Q: What does HSE06 give for Ca₂RuNiGe₂ in P4̄m2?
A: The density of states within about 0.2 eV of the Fermi level is 0.415 states/eV per atom, the shear modulus (Hill average) is 44.39 GPa, the Young's modulus (Hill average) is 109.2 GPa, the elastic constant C11 is 157.3 GPa, the elastic constant C12 is 47.80 GPa and the elastic constant C13 is 46.90 GPa.

Task: estimate the LDA result for ordered PtGe₀.₅Si₀.₅ in Fm3̄m (fixed Ru₂GeSi cell).
Answer: density of states within about 0.2 eV of the Fermi level 0.296 states/eV per atom and mean Fermi velocity 10.28 10⁵ m/s

Task: estimate the rMS-RPBEl result for ordered Sn₀.₆Si₀.₄ in Imm2.
Answer: density of states within about 0.2 eV of the Fermi level 0.034 states/eV per atom

Task: estimate the HSE06 result for Ta2Pd in I4/mmm.
Answer: density of states within about 0.2 eV of the Fermi level 0.782 states/eV per atom and mean Fermi velocity 4.336 10⁵ m/s

Q: What does LDA give for Fe2Co in I4/mmm (at 8 GPa)?
A: The density of states within about 0.2 eV of the Fermi level is 0.707 states/eV per atom, the mean Fermi velocity is 3.847 10⁵ m/s, the spin polarisation near the Fermi level is -36.02 % and the largest spin moment on one atom is 2.539 μB.

Q: What does PBEsol give for CdCo₂P₂ in I4/mmm (+0.75% isotropic strain within the (100) plane)?
A: The density of states within about 0.2 eV of the Fermi level is 0.611 states/eV per atom, the energy relative to the unstrained cell is 1.182 meV/atom and the mean in-plane stress, positive in tension is 1.940 GPa.

Q: What does r²SCAN give for ordered Hf₁.₅Zr₀.₅Al in P3̄m1 (fixed Hf₃NbAl₂ cell)?
A: The density of states within about 0.2 eV of the Fermi level is 0.827 states/eV per atom, the Drude plasma energy (mean over directions) is 4.133 eV, the Drude plasma energy (in the basal plane) is 3.716 eV, the Drude plasma energy (along c) is 4.861 eV, the resistivity times mean free path, ρλ (mean over directions) is 11.79 10⁻¹⁶ Ω m² and the resistivity times mean free path, ρλ (in the basal plane) is 13.90 10⁻¹⁶ Ω m².

Task: estimate the LDA (VWN) result for Pt₂AgGa₂ in P3̄m1.
Answer: density of states within about 0.2 eV of the Fermi level 0.342 states/eV per atom

Task: estimate the PBEsol result for MgY3O in Pm-3m.
Answer: density of states within about 0.2 eV of the Fermi level 0.654 states/eV per atom, shear modulus (Hill average) 50.99 GPa, Young's modulus (Hill average) 124.2 GPa, elastic constant C11 133.4 GPa, elastic constant C12 43.62 GPa and elastic constant C44 55.51 GPa

Task: estimate the r²SCAN result for Mo₃In in Cmmm (fixed Nb₃In cell).
Answer: density of states within about 0.2 eV of the Fermi level 0.695 states/eV per atom, mean Fermi velocity 4.683 10⁵ m/s, Drude plasma energy (mean over directions) 5.190 eV and resistivity times mean free path, ρλ (mean over directions) 10.13 10⁻¹⁶ Ω m²

Task: estimate the LDA result for BeZnPb₂As₄ in I4̄2m.
Answer: density of states within about 0.2 eV of the Fermi level 0.080 states/eV per atom

Q: What does optB86b-vdW give for germanium telluride in P3m1?
A: The density of states within about 0.2 eV of the Fermi level is 0.148 states/eV per atom.

Task: estimate the PBEsol+U result for DyIrSi₃ in I4mm.
Answer: density of states within about 0.2 eV of the Fermi level 0.287 states/eV per atom, spin polarisation near the Fermi level -2.52 % and largest spin moment on one atom 4.938 μB
As measured, it has an ordered moment of 8.7 μB (for Dy, average moment, incommensurate modulated structure, 161Dy Mossbauer).

Task: estimate the WC result for LaRu in Pm3̄m.
Answer: density of states within about 0.2 eV of the Fermi level 0.775 states/eV per atom, Drude plasma energy (mean over directions) 5.905 eV and resistivity times mean free path, ρλ (mean over directions) 9.050 10⁻¹⁶ Ω m²

Q: What does SCAN give for MoPd₄ in I4/m?
A: The density of states within about 0.2 eV of the Fermi level is 0.787 states/eV per atom.

Task: estimate the MS2 result for SrTa2Pt2 in I4/mmm.
Answer: density of states within about 0.2 eV of the Fermi level 0.714 states/eV per atom